[PBEsol] ScAsO4 (space group P21/c): hole conductivity effective mass (directional harmonic mean) = 2.040 m₀, Voigt–Reuss–Hill shear modulus = 112.0 GPa, E_Hill = 282.5 GPa, Poisson's ratio νH in the Hill approximation = 0.261, isotropic aggregate VP = 8.439 km/s